Crystal; Symmetry; Method; V/N [Å3/atom]
TiSn2SiO8; P3m1; SevenNet-0 (machine-learned potential); 24.9